Computed values

| Formula | Functional | Remark | Specific resistance of one spin channel alone (spin up) [fΩ m²] | Specific resistance of one spin channel alone (spin down) [fΩ m²] |
|---|---|---|---|---|
| Σ27 (552)[1-10] symmetric tilt grain boundary in CsCl-type RuAl | LDA + Landauer transport | the same calculation in r2SCAN missed its lab check on pure metals' clean boundaries; its magnetic state is unsure | 2.51 | 2.51 |